DFT results

| formula | symmetry | method | result |
|---|---|---|---|
| Fe2Pd4Ni5 | C2/m | r2SCAN | average distance between Fe and its 12 nearest neighbours 2.570 Å |
| Co₄FeCr₃ | No. 42 | PBEsol | average distance between Fe and its 12 nearest neighbours 2.439 Å |
| AlFe₂MnNb₂ | No. 63 | r2SCAN | average distance between Fe and its 12 nearest neighbours 2.663 Å |
| Mn4FeNi5 | P2/m | PBEsol | average distance between Fe and its 12 nearest neighbours 2.465 Å; average distance between Ni and its 12 nearest neighbours 2.467 Å |